Computed values

Q: What does HSE give for a chromium interstitial defect in cubic Dy2O3 (remark: a lower state may be missing; a further charge may be stable; this method missed its lab check)?
A: The maximum stable charge state is 4 e and the lowest stable charge state is 0.00 e.

Q: What does HISS give for an O vacancy with added S near the interface of amorphous SiO2 on monolayer MoS2 (1.8 Å into the amorphous SiO2 from interface 1) (remark: one site in one model; not checked against measurements)?
A: The energy released on binding a free S atom, with the defect in charge state 0 both before and after is 5.41 eV, the ΔE_b (positive if bound) vs. a free S atom, E_F = (E_VBM + E_CBM)/2 of monolayer MoS2 is 5.41 eV and the S binding energy vs. the free atom, positive when bound, E_F at the 1L-MoS2 CBM is 5.41 eV.

Q: What does DD-PBE0 on HSE06 geometries give for Y on Ti's site next to interstitial H in anatase TiO2 in I41/amd (charge +1, spin 1/2, about Cs symmetry, nucleus: O with 3 Ti at 1.92 to 1.99 Å, 2.69 Å from the atom with the most spin, mean of 2 alike) (remark: a lower, rearranged state exists; the sign means little, as η is near 1)?
A: The ¹⁷O quadrupole coupling constant is 1.14 MHz.

Q: What does optB86b-vdW on r2SCAN geometries give for dissolved V in NbSi2 in P6222 (rich limits set by the pure elements or spontaneous vacancies, ignoring other compounds) (remark: the same calculation in r2SCAN missed its lab check; this route is in doubt)?
A: The Nb-rich equilibrium activation enthalpy of diffusion via V_Nb, with its most stable site as the zero of energy is 8.35 eV and the Q (V_Nb mechanism, equilibrium, Si-rich, from the most stable site) is 6.76 eV.

Q: What does HSE06 on r2SCAN geometries give for an O atom (bonded to 5 Zn; 2.97 Å from the defect) at an O vacancy (charge +2; the missing O was bonded to 1 In and 2 Zn; nearest metals Zn at 2.2 Å, In at 2.2 Å, Zn at 2.2 Å, Zn at 2.5 Å and Zn at 2.8 Å) in amorphous In-Zn mixed oxide with a molar In-to-Zn ratio of 1:3 (remark: such values missed their lab check; a learned potential made the glass)?
A: The ¹⁷O quadrupole coupling constant (C_Q) is -1.84 MHz.

Q: What does r²SCAN give for aluminum on the arsenic site in aluminum arsenide (AlAs) (spin state with total moment 0 μB for defect charge +4 and 1 μB for defect charge +3) (remark: one charge is never the lowest (negative U); one charge would lose its carrier to a band; such values missed their lab check)?
A: The Franck–Condon shift d_FC in charge state +4, from the geometry of charge state +3 is 0.44 eV, the Huang–Rhys factor in charge state +4, starting from the geometry of charge state +3 is 21, the effective phonon energy ħΩ in charge state +4, along the +4/+3 configuration coordinate is 19 meV, the Franck–Condon shift d_FC in charge state +3, from the geometry of charge state +4 is 0.42 eV, the Huang–Rhys factor in charge state +3, starting from the geometry of charge state +4 is 24 and the effective phonon energy ħΩ in charge state +3, along the +4/+3 configuration coordinate is 17 meV.

Task: estimate the dielectric-dependent r2SCAN hybrid on r2SCAN geometries result for nickel interstitial at the 30° Shockley partial in Ge in No. 227 (Burgers vector 1/6⟨112⟩, line along ⟨110⟩, glide plane (111), core structure: glide set, with its core atoms paired along the line, one defect per 16.1 Å of line) (remark: the same calculation in r2SCAN missed its lab check in Si; an electronic state is unsure).
Answer: E_b to the dislocation (q = 0, E_b > 0 attractive) 0.57 eV

Q: What does ωB97M-V//r2SCAN+rVV10 give for the reaction H2O(g) → OH* + H* (dissociative adsorption; OH goes to the In atom and H to the P atom) at two bonded surface atoms (bare In and bare P) on adsorbate-free InP(111)A in its (2×2) phase (surface supercell of 1.80 nm²) (remark: r2SCAN+rVV10 missed its lab check on barriers)?
A: The ΔE‡ (from the adsorbed state) is 1.30 eV, the energy of the transition state above the separated reactants is 0.77 eV and the reverse reaction barrier is 1.07 eV.

Q: What does r2SCAN+rVV10//rev-vdW-DF2 give for the reaction cyclo[CH2CH2CH2CH2CH]* → cyclo[CH2CH2CH2CHCH]* + H* on Mo/N-terminated β-Mo2N(001) (remark: the same calculation in rev-vdW-DF2 missed its lab check)?
A: The reaction barrier measured from the adsorbed reactant is 0.47 eV.

Q: What does r²SCAN give for vanadium at the indium position in ordered In0.25Al0.75As in No. 215 (alloy with an ordered atomic arrangement)?
A: The QTAIM charge of the V atom with the defect in the +1 charge state is 1.29 e, the QTAIM charge of the V atom with the defect in the 0 charge state is 1.25 e and the QTAIM charge of the V atom with the defect in the -1 charge state is 1.12 e.

Q: What does r2SCAN+rVV10//rev-vdW-DF2 give for the surface step Ir(CH2CHCH2)3* + O* → Ir(CH2CHCH2)2(CH2CCH2)* + OH* on an Ir(111) slab carrying 5.0 preadsorbed O atoms per nm² (A = 1.61 nm²) (remark: the same calculation in rev-vdW-DF2 missed its lab check on clean surfaces' barriers; the clean surface's cell may differ in width)?
A: The transition-state destabilisation relative to the clean surface, both energies referenced to the gas (positive = less stable) is -0.04 eV.

Task: estimate the HSE result for gallium on the arsenic site neighboring gallium on the arsenic site in gallium arsenide (GaAs) (q = +1, S = 1/2, approximate Cs symmetry) (remark: the ground state is unsure).
Answer: net spin magnetization summed over all As sites 0.39 electrons and net spin magnetization summed over all Ga sites 0.61 electrons

Task: estimate the rev-vdW-DF2 result for an ordered monolayer of the amine C12H27N (R-NH2 → RNH2*, R = dodecyl) on (111) face of bare nickel (remark: this kind of calculation missed its lab check).
Answer: surface coverage that minimizes the energy per molecule (out of 3.85, 4.81 and 5.5) 3.85 molecules/nm²

Q: What does r2SCAN+rVV10 give for Zr-substituted wurtzite Zn0.67Mg0.33O (cation-site fraction 4.17%) with compensating cation vacancies (cation-site fraction 4.17%) (zero stress, single Zn28Mg16Zr2O48 SQS, homogeneous polarization switching via the nonpolar h-BN-like phase)?
A: The V_TS per cation is 22.82 Å3, the c/a ratio in the transition-state geometry is 1.338 and the calculated band gap E_g (at the transition state) is 2.24 eV.

Q: What does ωB97X-D3(BJ) give for the product complex of the gas-phase silylation Sc(Me-amd)3 + SiH4 → Sc(Me-amd)2(SiH3) + HMe-amd (singlet; HMe-amd: N,N'-dimethylacetamidine, Me-amd: N,N'-dimethylacetamidinate)?
A: The S − ΣS(free reactants) at 298 K, 1 bar is -139.0 J/(mol K) and the overall charge on the first reactant's atoms by Hirshfeld (stockholder) partitioning is 0.28 e.

Task: estimate the r2SCAN on HSE06 geometries result for lanthanum at the aluminum position neighboring calcium at the aluminum position in alpha-Al2O3 in No. 167 (charge 0, spin 1/2, about C1 symmetry, nucleus: Al with 6 O at 1.80 to 1.99 Å, 1.96 Å from the atom with the most spin).
Answer: aluminum-27 nuclear quadrupole coupling eQV_zz/h 3.85 MHz and spin density integrated over the atom's Voronoi cell -0.007 electrons

Q: What does r2SCAN+rVV10 give for the isolated Pt adatom on Os(0001) at an A step (square microfacet) (remark: this method missed its lab check on metal adatoms)?
A: The adatom binding energy at the foot of the step, relative to the free atom (negative if bound) is -7.081 eV.

Task: estimate the r2SCAN+rVV10 result for O2 adsorbed on bare WC(0001), ending in W (coverage 1.14 per nm², intact) (remark: at best metastable, as a reacted form is lower in r2SCAN+rVV10).
Answer: deformation energy of the surface 0.22 eV, distortion energy of the adsorbate, E_dist,ads 0.10 eV, interaction energy of adsorbate and substrate frozen in their adsorbed geometries -1.20 eV, nonlocal correlation contribution to the adsorption energy (dispersion) -0.13 eV, zero-point vibrational energy difference upon adsorption 0.04 eV and top harmonic vibrational wavenumber of the adsorbate 1274 cm⁻¹

Task: estimate the r2SCAN+rVV10 result for a substrate-free ZrO2 film 6 cation layers thick, cut parallel to the (101) plane of the tetragonal P42/nmc crystal (Dy in the cation layer nearest the surface, 2 Dy-for-Zr substitution and 1 missing O per 45 Å² cell, nothing adsorbed, axes of the 3.6 × 3.6 × 5.2 Å cell) (remark: not checked against measurements).
Answer: mean effective co-ordination number of dysprosium 6.2, average Dy bond length 2.297 angstrom, mean QTAIM charge of Dy 2.13 e, nearest-neighbor Dy–Dy distance 3.63 angstrom, shortest Dy–V_O distance 2.21 angstrom and bond-vector change averaged over bonds far from the dopants 0.03 angstrom

Task: estimate the optB86b-vdW result for a bilayer of HfSSe (S-Hf-Se from the bottom) on GaSe midway between AbbA BaC and AbbA CbA stacking (stacking listed bottom to top, anions in uppercase, layers strained to a common in-plane lattice constant) (remark: not checked against measurements; sensitive to the choice of valence shells).
Answer: ΔE_stack w.r.t. AbbA BaC 7.10 meV per unit cell and perpendicular distance between facing atomic planes of neighbouring layers 3.224 angstrom

Task: estimate the r2SCAN+rVV10 result for a single Mg adatom at a densely packed step edge of Al(100) (remark: this method missed its lab check on barriers).
Answer: activation energy for adatom hopping on the upper terrace 0.446 eV, migration barrier along the step bottom, by hopping 0.220 eV, E_a for step descent by hopping (initial state at the upper step edge) 0.611 eV, ΔE_ES for the hopping mechanism, E_TS(descent) − E_TS(terrace) 0.150 eV, push-out barrier for step descent, from the upper edge 0.538 eV and step-edge (Ehrlich–Schwoebel) barrier for interlayer exchange, descent saddle minus terrace saddle 0.077 eV

Task: estimate the HISS result for a •As≡Ga3 dangling bond with an added H, near the interface of HfO2 on GaAs(110) (in GaAs, 1.1 Å from interface 2 (lower (110) face of GaAs, against HfO2)) (remark: one site in one model; a lower structure may be missing; not checked against measurements).
Answer: final-minus-initial energy of the passivation reaction, exchanging atoms with molecular H2, at E_F = E_v + E_g/2 of GaAs -0.33 eV

Task: estimate the one-shot HSE06 on r2SCAN+rVV10 orbitals and geometries result for a free-standing (011) slab of polar orthorhombic (Pca21) Hf0.5Zr0.5O2 with 8 cation layers (c is the polar axis, cation planes alternate between Hf and Zr, in-plane strain -3% (biaxial), nothing adsorbed) (remark: not checked against measurements).
Answer: E_rel of the parent bulk at equal strain (ref. unstrained bulk m-phase, P21/c) 141.1 meV per cation

Task: estimate the ωB97M-V//r2SCAN+rVV10 result for the reaction AlH2* + F* → Al vacancy + AlH2F(g) at a top Al atom (originally bonded to 6 F) on six-coordinate site of α-AlF3(01-12) (cell area 1.92 nm²) (remark: not checked against measurements).
Answer: E_des of the etch product 4.67 eV

Task: estimate the LAK on r2SCAN geometries result for GaSb (space group F-43m) doped with 2.7×10²⁰ cm⁻³ Zn occupying 1.56% of the Ga sublattice (ordered neutral dopants, r2SCAN+rVV10 lattice parameters of the pristine host, spin-orbit coupling neglected) (remark: not checked against measurements).
Answer: position of the L conduction-band minimum relative to E_c before doping 0.129 eV, change with doping in the height of the L valley above the conduction band edge -0.004 eV, energy above the CBM of the electron valley 0.81 of the way from the zone center to X, without doping 0.464 eV and Δ(E_valley − E_c), doped minus undoped, for the CB valley at 0.81 of Γ→X -0.005 eV

Task: estimate the rev-vdW-DF2//r2SCAN+rVV10 result for the reaction SiH2Cl2(g) → SiHCl2* + H* (dissociative adsorption; SiHCl2 goes to the B atom and H to the Ge atom) at the two atoms of one dimer (bare Ge and bare B) on adsorbate-free Ge(001)-(2×1) (surface supercell of 2.56 nm²) (remark: not checked against measurements).
Answer: E(product, best site found) − E(separated reactants) -1.81 eV

Task: estimate the rev-vdW-DF2 result for the reaction SiH3CH3* → CH3* + SiH3* on Si-terminated IrSi(011) (axes b < a < c) precovered with 4.4 PF3 per nm² (A = 1.57 nm²) (remark: this method missed its lab check on clean surfaces' barriers).
Answer: reaction barrier measured from the adsorbed reactant 1.81 eV, saddle-point energy with respect to the gaseous reactant 1.55 eV and transition-state destabilisation relative to the clean surface, both energies referenced to the gas (positive = less stable) 0.43 eV

Task: estimate the HSE result for tin at the silicon position neighboring aluminum at the silicon position in alpha-quartz SiO2 in No. 154 (spin state with total moment 1 μB for defect charge 0 and 0 μB for defect charge -1) (remark: the pair isn't bound at some charges; from an extrapolated curve; such barriers missed their lab check, and real ones can be far lower).
Answer: classical h⁺ capture barrier (CCD curve crossing, q_initial = -1) 0.15 eV

Task: estimate the r2SCAN+rVV10 result for a C atom (in C5H7CuO2; bonded to H and 2 C) of the adsorbed product of the step Si-H* + Cu(acac)2 → Si-Cu(acac)* + Hacac on dimerized Si(100) (2×1) with a monolayer of H, one on each dimer atom (coverage 0.85 × 10¹⁴ cm⁻²) (remark: the product may have lower forms).
Answer: C–H bond length 1.08 angstrom, bond distance R(C–C) 1.40 angstrom and z coordinate relative to the highest non-hydrogen atom of the slab without adsorbate 3.7 angstrom

Task: estimate the PBE0-D3(BJ)//ωB97X-D3(BJ) result for the product complex of the gas-phase abstraction Cu(Me-amd) + O → Cu(CH3NC(CH3)NCH2) + OH (triplet; Me-amd: N,N'-dimethylacetamidinate) (remark: not checked against measurements).
Answer: H_rel (298 K, separated reactants as zero) -372.0 kJ/mol

Q: What does ωB97X-D3(BJ) give for the gas-phase oxidative addition RhH(PF3)3 + Si2H6 → RhH(SiH3)2(PF3)3?
A: The S(products) − S(reactants) at 298 K and 1 bar is -191.2 J/(mol K) and the ZPE correction to ΔH_rxn is 13.0 kJ/mol.

Q: What does r2SCAN on HSE06 geometries give for titanium at the aluminum position neighboring oxygen at the nitrogen position in aluminum nitride (AlN) (charge 0, spin 1, about Cs symmetry, nucleus: Al with 4 N at 1.84 to 1.90 Å, 3.16 Å from the atom with the most spin, mean of 2 alike) (remark: the isotropic part lacks core polarization)?
A: The isotropic hyperfine parameter a for ²⁷Al is 14.1 MHz and the ²⁷Al anisotropic hyperfine constant b (A∥ = a + 2b) is 0.93 MHz.